rock-salt SrO with 2 Mg for Sr in 16 formula units (one quasi-random cell, stress-free, space group Cm, pseudocubic axes a ≤ b ≤ c) was studied in DFT (LDA) (remark: not checked against measurements; includes local shifts around the defects), where its site-averaged Sr polar displacement δa equals 0.014 Å, its average b-axis polar displacement of strontium atoms equals 0.034 Å, its mean polar displacement Δ_Sr along c equals 0.034 Å and its ionic dipole moment per unit volume from formal charges equals 9.0 μC/cm2. Sb on Si's site next to interstitial O in zinc-blende SiGe (F-43m) (an ordered alloy, charge -1, Cs symmetry) was studied in HSE06 at r2SCAN's lattice, where its mean bond length d_O–Si from the defect O to its 2 nearest Si atoms (64-atom host supercell, 1×1×1 k-mesh) equals 1.743 Å. atomic Al adsorbed on Al-terminated D023-ZrAl3(110) was studied in optB88-vdW//rev-vdW-DF2 (remark: the same calculation in rev-vdW-DF2 missed its lab check), where its formation energy referenced to solid Al equals 0.00 eV. An O atom (bonded to 1 In and 2 Ga at 1.87 to 2.29 Å) in a-In-Ga-O (cation ratio In:Ga = 2:1) (quenched, defect-free, sample ID 8) was studied in r2SCAN with semicore states (remark: such values missed their lab check; a learned potential made the glass), where its electric quadrupole coupling constant C_Q of the O-17 nucleus equals 2.39 MHz. Within harmonic transition-state theory on r2SCAN+rVV10//rev-vdW-DF2, the reaction Co(acac)3* → Co(acac)2* + acac* on Si-terminated CoSi2(111) precovered with 5.4 Cl per nm² (1.49 nm² cell, acac: acetylacetonate) (remark: the same calculation in rev-vdW-DF2 missed its lab check on clean surfaces' barriers; the barrier may be far too high, as the path may not begin at the reactant's lowest pose; a lower path may have been missed; DFT didn't follow the whole path; may be too fast, as any rise to the separated fragments isn't counted) is found to have a log10(kf/s⁻¹) at 200 °C of 3.4, a log10(kf/s⁻¹) at 300 °C of 5.3, a log10(kf/s⁻¹) at 400 °C of 6.6 and a log₁₀ of the reaction probability per gas-surface collision at 300 °C, without blocking by the layer of -7.2. the HfN/Al0.75Y0.25N/HfN stack in short circuit ((0001)-oriented wurtzite film, N-terminated (111) electrodes) (thickness = 8 cation planes, lower-concentration cation in ordered zigzag chains, misfit strain applied to the rock-salt HfN electrodes, abrupt interfaces and a single domain assumed) was studied in r2SCAN+rVV10 (remark: this method missed its lab check; an electrode reconstructed; includes any change in the interface's bonding), where its ferroelectric modulation of the electron barrier height (polarisation away from minus towards the electrode) equals 0.80 eV and its effective screening length λ_eff equals 0.032 Å. Within hybrid DFT (HSE06), substitutional Hf on the Al site adjacent to substitutional Ca on the Al site in wurtzite aluminium nitride (charge +1, spin 1/2, about C1 symmetry, nucleus: N with 4 Al at 1.85 to 1.90 Å, 2.78 Å from the atom with the most spin) is found to have a Np↑ − Np↓ in the atom's PAW sphere of 0.040 electrons. A C atom (bonded to 4 Si at 1.86 to 1.95 Å; 3.1 Å from the defect's centre; 3.7 Å into the 4H-SiC from the interface) at a C vacancy (charge +2; 5.6 Å into the 4H-SiC from the interface) in a stack of SiO2 on (1-100) 4H-SiC was studied in r2SCAN ΔSCF on HSE06 geometries (remark: atoms' shifts narrowly missed their lab check; one small model of the interface), where its ΔBE(C 1s) vs. the interior average of defect-free 4H-SiC equals 0.97 eV. Within LAK on r2SCAN geometries, an O atom (bonded to 1 In and 2 Ga; 2.75 Å from the defect) at an O vacancy holding one H (charge -1; as H on metal; the missing O was bonded to 1 In, 1 Ga and 1 Zn; nearest metals Ga at 1.7 Å, In at 2.0 Å, Zn at 2.2 Å, Ga at 3.2 Å and Ga at 3.7 Å) in amorphous 1:4:1 indium-gallium-zinc oxide (remark: such values missed their lab check; a learned potential made the glass; metals trap two of the electrons, and in HSE06 such forms are almost never as stable as charge +1) is found to have an electric quadrupole coupling constant C_Q of the O-17 nucleus of 5.54 MHz. an intermediate of the gas-phase ligand exchange V(N(CH3)2)4 + AlH3 → VH(N(CH3)2)3 + AlH2(N(CH3)2) (multiplicity 2, with the old bond retained and the new bond formed) was studied in PBE0-D3(BJ)//ωB97X-D3(BJ) (remark: not checked against measurements), where its enthalpy relative to the separated reactants at 298 K equals -142.0 kJ mol⁻¹. a bilayer of GaSe-type GaInSe2 (Se-Ga-In-Se from the bottom) on SnSe2 sliding from AbC AccA to AbC BaaB stacking (atomic planes listed from the bottom, A/B/C for anions, layers strained to share one in-plane unit cell) was studied in rev-vdW-DF2 (remark: not checked against measurements), where its a equals 3.871 Å, its change in the electrostatic potential offset (upper vacuum plateau minus lower) equals -98.2 mV and its out-of-plane 2D switchable polarisation (magnitude of ΔPz/2) equals 0.435 pC/m. Within transition-state theory on RPBE with r2SCAN+rVV10's prefactor, a single Cu adatom on Al(111) with Si in a quarter of its top layer (remark: not checked against measurements; the adatom is metastable, as it's lower once it enters or rearranges the surface; it's partly embedded in the top layer; the added element's arrangement is assumed) is found to have a per-path rate constant for hopping in the lowest-barrier direction at 25 °C of 6.1e+06 s⁻¹, a per-path rate constant for hopping in the lowest-barrier direction at 100 °C of 9.2e+07 s⁻¹, a per-path rate constant for hopping in the lowest-barrier direction at 250 °C of 2e+09 s⁻¹ and a per-path rate constant for hopping in the lowest-barrier direction at 400 °C of 1.1e+10 s⁻¹. Within ωB97M-V/SMD//B3LYP-D4, the wet-etch step in which aqueous F⁻ breaks the Si-O bond of the SiO2 cluster model Si(OSiH3)2F-OSiH3 (explicit solvation by 3 further H2O, 1 mol dm⁻³ etchant, by an associative mechanism) (remark: this method missed its lab check; no saddle was found, so a constrained structure stands in for it) is found to have a Gibbs energy at 25 °C of the second transition state, where the silicon–oxygen bond breaks, referenced to infinitely separated reactants of 72.9 kJ mol⁻¹. gaseous Sc(NMe2)2 (name: bis(dimethylamido)scandium) was studied in ωB97M-V//ωB97X-D3(BJ) (remark: not checked against measurements), where its electron affinity E(optimized neutral) − E(optimized anion) equals 0.62 eV. The band of the symmetric C-H stretch of CH3 bonded to Ga (mixed with the symmetric C-H stretch of CH3 bonded to Si; 2 modes per cell) at the reacting site after the step Ga(CH3)3(g) → Ga(CH3)2* + CH3* (at two bonded surface atoms (bare Si and bare Si)) on otherwise H-covered Si(110) (1.3 nm² cell) was studied in rev-vdW-DF2 (remark: the product may have lower forms), where its average interatomic distance in the bonds that stretch equals 1.102 Å. the reaction Ti(N(CH3)2)3(Cp)* → Ti(N(CH3)2)2(Cp)* + N(CH3)2* on Si-terminated C54-TiSi2(111) precovered with 8.8 Si per nm² (in-plane cell area 1.82 nm²) was studied in RPBE//rev-vdW-DF2 (remark: the surface itself rearranges; the search may have missed a lower arrangement of the layer; the reactant is unbound in this method, so this means little), where its activation energy from the adsorbed reactant equals 0.65 eV. Within DD-RSH-CAM, substitutional S on the F site in alpha-aluminum trifluoride (R-3c, No. 167) (remark: the carriers may be the host's own; a charge may not be stable; this method missed its lab check) is found to have a maximum stable charge state of 5 e. Within hybrid DFT (HSE06), the H interstitial adjacent to substitutional Zr on the Al site in alpha-aluminium oxide (charge +1, spin 1/2, about C1 symmetry, nucleus: O with 1 H at 1.59 Å and 4 Al at 1.90 to 2.04 Å, 1.59 Å from the atom with the most spin) (remark: this charge is never the stable one) is found to have a smallest-magnitude principal value of the ¹⁷O hyperfine tensor of -64.1 MHz, a principal component of A(¹⁷O) with the second-largest magnitude of -64.3 MHz, a ¹⁷O HFC principal value Aii (greatest in magnitude) of -145 MHz and a core-polarization contribution to the ¹⁷O isotropic hyperfine coupling constant of 21.5 MHz. Substitutional Sn on the Mg site in rock-salt magnesia (net spin moment: 0 μB for charge +2, 1 μB for charge +1) was studied in r2SCAN + one-dimensional multiphonon theory with HSE06 coupling (remark: one charge is never the lowest (negative U); from an extrapolated curve; near or past the s-wave limit, so it only shows fast capture; such values missed their lab check badly, and real capture can be far faster), where its electron capture cross-section σn at 300 K via direct multiphonon emission, defect charge q = +2 before capture equals 3.2e-12 cm². Within r2SCAN-D4//ωB97X-D3(BJ), the gas-phase dissociative ionization e⁻ + ScCl3(NMe3) → ScCl3⁺ + NMe3 + 2 e⁻ (remark: not checked against measurements) is found to have a minimum energy thermochemically required for the reaction at 0 K of 12.46 eV. Within harmonic transition-state theory on r2SCAN+rVV10//rev-vdW-DF2, the reaction Ni(CH2CHCH2)(Cp)* + H* → Ni(CH2CHCH2)* + CpH* on Ni-terminated δ-Ni2Si(100) (axes b < a < c) (remark: the same calculation in rev-vdW-DF2 missed its lab check on barriers; an adsorbate's ring lies on the surface, and has nearly left its metal) is found to have a log10 of the forward rate coefficient in s⁻¹ per surface site at 200 °C, for unit coverages of the reactants of 6.2, a log10 of the forward rate coefficient in s⁻¹ per surface site at 300 °C, for unit coverages of the reactants of 7.3 and a log10 of the forward rate coefficient in s⁻¹ per surface site at 400 °C, for unit coverages of the reactants of 8.1. Substitutional Pd on the Zn site in cubic zinc telluride was studied in DD-RSH-CAM (remark: spin-orbit coupling matters here, and is left out; less sure for a partly filled d or f shell), where its (+/0) thermodynamic transition level above the valence band edge equals 0.16 eV, its (+/0) thermodynamic transition level below the conduction band edge equals 2.65 eV, its (0/-) thermodynamic transition level above the valence band edge equals 0.92 eV, its (0/-) thermodynamic transition level below the conduction band edge equals 1.89 eV, its (-/2-) thermodynamic transition level above the valence band edge equals 1.92 eV and its (-/2-) thermodynamic transition level below the conduction band edge equals 0.89 eV. Within DD-RSH-CAM, substitutional As on the Se site in cubic ordered Mg0.125Zn0.875Se (F-43m, No. 216) (ordered-alloy host, Wyckoff position 16e, coordinated by 4 Zn atoms (mean bond length 2.47 Å)) (remark: a charge may not be stable; this method missed its lab check on levels) is found to have a zero-phonon line for electron capture in charge state 0 of 2.18 eV, a reorganization energy for electron capture by the q = 0 defect of 0.46 eV, an average phonon energy for electron capture in charge state 0 of 24 meV, a lower bound on the Huang–Rhys factor S for electron capture in charge state 0 of 19.0, a classical electron capture barrier for charge state 0 of 1.60 eV and a PL band maximum ħω_max for radiative capture of a CBM electron in charge state 0 of 1.72 eV. Randomly placed Zn atoms on Ru sites in hexagonal Ru (ruthenium metal) (P63/mmc, No. 194) (6.2 defects per 100 lattice sites) was studied in DFT (PBEsol), where its electronic density of states at the Fermi energy, N(EF) equals 0.82 states/(eV atom).